Calculated properties

formula & space group & case & functional & remark & relaxation volume for q = -1, E$_{F}$ at the VBM [Å³] & relaxation volume in charge state -1 with the Fermi level at the conduction band minimum [Å³] & biaxial strain coefficient of the formation energy ((001) plane, tensile strain positive) in charge state -1, Fermi energy at the valence-band maximum [meV/%] & formation energy change per unit tensile strain under [100] uniaxial stress, q = -1, E$_{F}$ at the valence band maximum [meV/%] \\
\hline
wurtzite AlN & P6$_{3}$mc & magnesium substituting for aluminum, in its lowest form at each charge & DD-r²SCAN & not checked against measurements & 5.0 & -2.1 & -225 & -80 \\